With r2SCAN0, we obtain for LuY(BO3)2 [P-1] a net spin moment of 0.00 μB/atom.
With DFT-r2SCAN, we obtain for ReOsAl [I4mm] a net spin moment of 0.00 μB/atom.
Calculations on LiGa3Sb2S2 [P-4m2] with DFT-r2SCAN yield a net spin moment of 0.00 μB/atom.
With DFT-r2SCAN, we obtain for Hf3Zr2NbN6 [C2/m] a net spin moment of 0.00 μB/atom.
Calculations on AgHgZnInSeS3 [Pc] with DFT-r2SCAN yield a net spin moment of 0.00 μB/atom.
With r2SCAN+rVV10, we obtain for Li3Hf3Ta2Co5Ge5 [R3m] a net spin moment of 0.00 μB/atom.
Calculations on KBa5Ru2H13O [P4/m] with DFT-r2SCAN yield a net spin moment of 0.00 μB/atom.
With DFT-r2SCAN, we obtain for Pd3CuZn5 [P-31m] a net spin moment of 0.00 μB/atom.
Calculations on CaPd2As2 [I4/mmm] with DFT-r2SCAN yield a net spin moment of 0.00 μB/atom.
With r2SCAN+rVV10, we obtain for hexagonal Nd(OH)3 (remark: 4f moments left out) a net spin moment of 0.00 μB/atom.
With r2SCANh, we obtain for Rb3Hf3Ge3TaO16 [R3m] a net spin moment of 0.00 μB/atom.
Calculations on Bi2Mg6Al3SbTe6 [P31m] with r2SCAN+rVV10 yield a net spin moment of 0.00 μB/atom.
With DFT-r2SCAN, we obtain for LaB3O6 [P21/c] a net spin moment of 0.00 μB/atom.
With r2SCAN+rVV10, we obtain for IrCdBi [F-43m] a net spin moment of 0.00 μB/atom.
With r2SCANh, we obtain for tetragonal BaWO4 a net spin moment of 0.00 μB/atom.
Calculations on LiAlO2 [P-4m2] with DFT-r2SCAN yield a net spin moment of 0.00 μB/atom.